According to r2SCAN meta-GGA, BaCuZn2 in Cmcm, No. 63 (+3% biaxial strain in the (100) plane, other dimensions held) has a mean NN distance of 2.724 angstrom, a d_min(Ba–first shell) of 3.271 angstrom and a longest Ba–neighbour distance in the first coordination sphere of 3.271 angstrom.
When CaTiO3 (orthorhombic, Pnma) is measured, the band gap is 3.6 eV. At the r2SCAN meta-GGA level, CaTiO3 in I4/m shows a calculated band gap of 3.95 eV.